1. CsCd2Br5 (P21/m): r2SCAN+rVV10 lowest zone-centre optical mode frequency 15 cm⁻¹, top of the phonon spectrum at Γ with the LO–TO correction applied 235 cm⁻¹
2. Y2PbTe (P4/mmm), temperature: 300: Boltzmann equation in r2SCAN+rVV10 mean phonon Γ/ω at 300 K (r2SCAN BTE) 0.58 %, Wigner coherence term as a fraction of the total lattice thermal conductivity at 300 K (r2SCAN, Boltzmann transport) 0.47 %
3. Cu4Mg2V6O21 (P1): derived from displacements and Berry phases for the dielectric response (r2SCAN+U) frequency of the softest polar mode 88 cm⁻¹
4. Li3MgAu2 (C2/m): r2SCAN net magnetic moment μ 0.0 μ_B/atom
5. MnVO4 (Imma): r2SCAN+U B_0 129 GPa
6. Ba4AlSi3 (Pmm2): r2SCAN (remark: the magnetic order is undecided) largest atomic magnetic moment 0.10 μB, saturation magnetization 0.03 T, magnitude of the spin polarisation of the Fermi-level density of states 34 %
7. Zr3NbCo8 (R3m): r2SCAN B_0 175 GPa
8. alpha-MnMoO4: r2SCAN calculated density 4.21 g cm⁻³, energy above the lowest-energy combination of other phases 23 meV per atom, crystal binding energy relative to isolated atoms 5.51 eV per atom; vs measured: density = 4.05 g/cm³